First-principles data

We ran BEEF-vdW on rev-vdW-DF2 geometries on an ordered monolayer of the carboxylic acid C8H8O2 (R-COOH → RCOO* + ½ H2, R = benzyl) on bare Mo(110) (3.58 molecules per nm², 1 per cell) (remark: not checked against measurements; a carboxylate has bent over, and binds through its carbon too) and found that its reaction energy per molecule relative to the uncoated surface and gas-phase molecules (negative = favorable) is -2.06 eV.

We ran ωB97X-D3(BJ) on the transition state of the gas-phase oxidative addition Ir(Me-amd)(CO) + CH4 → IrH(Me-amd)(CH3)(CO) (singlet path, step 2 of 2; Me-amd: N,N'-dimethylacetamidinate) and found that its interatomic distance R(C-H) for the bond cleaved during the reaction is 1.40 angstrom, its Mayer bond order of the C–H bond broken in the reaction is 0.44, its separation of the iridium and carbon atoms between which the reaction forms a bond is 2.19 angstrom, its bond order (Mayer) of the Ir–C bond formed on going from reactants to products is 0.60, its separation of the iridium and hydrogen atoms between which the reaction forms a bond is 1.61 angstrom and its bond order (Mayer) of the Ir–H bond formed on going from reactants to products is 0.62.

When the Sn-Ge pair (Sn_Si–Ge_Si) in alpha-quartz silica (charge -1, spin 1/2, about C1 symmetry, nucleus: O with 1 Si at 1.59 Å and 1 Sn at 1.97 Å, 1.97 Å from the atom with the most spin) is calculated with r2SCAN on HSE06 geometries (remark: a lower, rearranged state exists), the ¹⁷O NQCC is -4.37 MHz and the Voronoi spin population of the atom is 0.035 electrons.

When the dissociation of adsorbed SiH3CH3 into adsorbed CH3 and SiH3 on Si-terminated TaSi2(10-12) with 15.7 preadsorbed F atoms per nm² (simulation cell of 1.53 nm² in the surface plane) is calculated with rev-vdW-DF2 (remark: this method missed its lab check on clean surfaces' barriers; the layer has a lower arrangement that the search missed; the barrier may be too high, as the path starts above the reactants' lowest state; the surface itself rearranges; counts from the reactant's rearranged layer; the top may be too high, as its layer is in a higher form than the reactant's; the search may have missed a lower arrangement of the layer; may include a further rebuilding of the surface; the clean surface's value is doubtful), the transition-state energy relative to that on the clean surface, both referenced to the gas phase is 0.96 eV.